{"compound": "monoclinic Ba5B4O10F2", "space_group": "C2/c", "system": "conduction-band electrons", "method": "HSE06 + spin-orbit coupling", "highest power factor over relaxation time (300 K) [×10¹⁰ W/(m K² s)]": 4.3, "highest power factor over relaxation time (600 K) [×10¹⁰ W/(m K² s)]": 9.8, "highest power factor over relaxation time (900 K) [×10¹⁰ W/(m K² s)]": 13}
{"compound": "In2Te3", "space_group": "Cc", "system": "holes", "method": "r2SCAN + spin-orbit coupling", "remark": "The undoped crystal's own electrons and holes change the coefficient by 10 μV/K or more up to 10¹⁸ per cm³ at 900 K, and the second set's often at heavier doping and lower temperature too. Those values hang on the gap, and on giving electrons and holes the same relaxation time. r2SCAN usually makes a gap too narrow. HSE06 gives these bands a gap of 1.03 eV", "highest power factor over relaxation time (300 K) [×10¹⁰ W/(m K² s)]": 3.5, "highest power factor over relaxation time (600 K) [×10¹⁰ W/(m K² s)]": 10, "highest power factor over relaxation time (900 K) [×10¹⁰ W/(m K² s)]": 17}
{"compound": "tetragonal HfTi2Pt4Sb4", "space_group": "I-42m", "system": "conduction-band electrons", "method": "r2SCAN + spin-orbit coupling", "remark": "The undoped crystal's own electrons and holes change the coefficient by 10 μV/K or more up to 10¹⁹ per cm³ at 900 K, and the second set's often at heavier doping and lower temperature too. Those values hang on the gap, and on giving electrons and holes the same relaxation time. HSE06 gives these bands a gap of 1.36 eV", "highest power factor over relaxation time (300 K) [×10¹⁰ W/(m K² s)]": 8.8, "highest power factor over relaxation time (600 K) [×10¹⁰ W/(m K² s)]": 24, "highest power factor over relaxation time (900 K) [×10¹⁰ W/(m K² s)]": 34}
{"compound": "Cu2GaAlSe2S2", "space_group": "C2", "system": "electrons", "method": "r2SCAN + spin-orbit coupling", "highest power factor over relaxation time (with a coefficient of at least 100 microvolt per K, 300 K) [×10¹⁰ W/(m K² s)]": 1.7, "highest power factor over relaxation time (with a coefficient of at least 100 microvolt per K, 600 K) [×10¹⁰ W/(m K² s)]": 4.6, "highest power factor over relaxation time (with a coefficient of at least 100 microvolt per K, 900 K) [×10¹⁰ W/(m K² s)]": 15}
{"compound": "hexagonal CaAs", "space_group": "P-62m", "system": "conduction-band electrons", "method": "r2SCAN + spin-orbit coupling", "remark": "The undoped crystal's own electrons and holes change the coefficient by 10 μV/K or more up to 10¹⁹ per cm³ at 300 K, up to 10²⁰ at 600 K and up to 10²⁰ at 900 K, and the second set's often at heavier doping and lower temperature too. Those values hang on the gap, and on giving electrons and holes the same relaxation time. r2SCAN can close a real gap. HSE06 gives these bands a gap of 0.27 eV", "highest power factor over relaxation time (300 K) [×10¹⁰ W/(m K² s)]": 19, "highest power factor over relaxation time (600 K) [×10¹⁰ W/(m K² s)]": 58, "highest power factor over relaxation time (900 K) [×10¹⁰ W/(m K² s)]": 100}
{"compound": "chalcopyrite cadmium silicon phosphide", "system": "hole transport", "method": "r2SCAN + spin-orbit coupling", "highest power factor over relaxation time (with a coefficient of at least 100 microvolt per K, 300 K) [×10¹⁰ W/(m K² s)]": 29}
{"compound": "cubic Y3ScO6", "space_group": "Ia-3", "system": "hole transport", "method": "HSE06 + spin-orbit coupling", "remark": "The holes are so heavy that they may hop rather than move in bands, which the calculation assumes", "highest power factor over relaxation time (300 K) [×10¹⁰ W/(m K² s)]": 14, "highest power factor over relaxation time (600 K) [×10¹⁰ W/(m K² s)]": 16, "highest power factor over relaxation time (900 K) [×10¹⁰ W/(m K² s)]": 17}
{"compound": "orthorhombic Zn4Si2O7(OH)2·H2O", "space_group": "Imm2", "system": "conduction-band electrons", "method": "HSE06 + spin-orbit coupling", "highest power factor over relaxation time (300 K) [×10¹⁰ W/(m K² s)]": 2.7, "highest power factor over relaxation time (600 K) [×10¹⁰ W/(m K² s)]": 7.7, "highest power factor over relaxation time (900 K) [×10¹⁰ W/(m K² s)]": 14}
{"compound": "layered perovskite NaYTiO4", "space_group": "Pbcm", "system": "conduction-band electrons", "method": "r2SCAN + spin-orbit coupling", "highest power factor over relaxation time (300 K) [×10¹⁰ W/(m K² s)]": 9.2, "highest power factor over relaxation time (600 K) [×10¹⁰ W/(m K² s)]": 18, "highest power factor over relaxation time (900 K) [×10¹⁰ W/(m K² s)]": 25}
{"compound": "monoclinic Mg3Al2N4", "space_group": "C2/c", "system": "conduction-band electrons", "method": "r2SCAN + spin-orbit coupling", "highest power factor over relaxation time (300 K) [×10¹⁰ W/(m K² s)]": 2.2, "highest power factor over relaxation time (600 K) [×10¹⁰ W/(m K² s)]": 6.1, "highest power factor over relaxation time (900 K) [×10¹⁰ W/(m K² s)]": 11}
{"compound": "Sr2P2S6", "space_group": "P21/c", "system": "electrons", "method": "HSE06 + spin-orbit coupling", "highest power factor over relaxation time (300 K) [×10¹⁰ W/(m K² s)]": 10, "highest power factor over relaxation time (600 K) [×10¹⁰ W/(m K² s)]": 22, "highest power factor over relaxation time (900 K) [×10¹⁰ W/(m K² s)]": 27}
{"compound": "cubic hafnia", "system": "conduction-band electrons", "method": "HSE06 + spin-orbit coupling", "highest power factor over relaxation time (300 K) [×10¹⁰ W/(m K² s)]": 12, "highest power factor over relaxation time (600 K) [×10¹⁰ W/(m K² s)]": 41, "highest power factor over relaxation time (900 K) [×10¹⁰ W/(m K² s)]": 74}
{"compound": "CsSr2Nb3O10", "space_group": "P4/mmm", "system": "electrons", "method": "HSE06 + spin-orbit coupling", "highest power factor over relaxation time (300 K) [×10¹⁰ W/(m K² s)]": 3.8, "highest power factor over relaxation time (600 K) [×10¹⁰ W/(m K² s)]": 7.5, "highest power factor over relaxation time (900 K) [×10¹⁰ W/(m K² s)]": 11}
{"compound": "tetragonal Hf2Pt2AlSb", "space_group": "I-42d", "system": "hole transport", "method": "HSE06 + spin-orbit coupling", "highest power factor over relaxation time (300 K) [×10¹⁰ W/(m K² s)]": 9.3, "highest power factor over relaxation time (600 K) [×10¹⁰ W/(m K² s)]": 21, "highest power factor over relaxation time (900 K) [×10¹⁰ W/(m K² s)]": 29}
{"compound": "tetragonal Li6MoN4", "space_group": "P42/nmc", "system": "conduction-band electrons", "method": "r2SCAN + spin-orbit coupling", "highest power factor over relaxation time (300 K) [×10¹⁰ W/(m K² s)]": 11, "highest power factor over relaxation time (600 K) [×10¹⁰ W/(m K² s)]": 24, "highest power factor over relaxation time (900 K) [×10¹⁰ W/(m K² s)]": 33}
{"compound": "monoclinic chromium diphosphide", "space_group": "C2/m", "system": "hole transport", "method": "r2SCAN + spin-orbit coupling", "remark": "The undoped crystal's own electrons and holes change the coefficient by 10 μV/K or more up to 10²¹ per cm³ at 300 K, up to 10²¹ at 600 K and up to 10²¹ at 900 K, and the second set's often at heavier doping and lower temperature too. Those values hang on the overlap, and on giving electrons and holes the same relaxation time. r2SCAN can close a real gap. HSE06 gives these bands no gap", "highest power factor over relaxation time (300 K) [×10¹⁰ W/(m K² s)]": 1.1, "highest power factor over relaxation time (600 K) [×10¹⁰ W/(m K² s)]": 2.8, "highest power factor over relaxation time (900 K) [×10¹⁰ W/(m K² s)]": 3.0}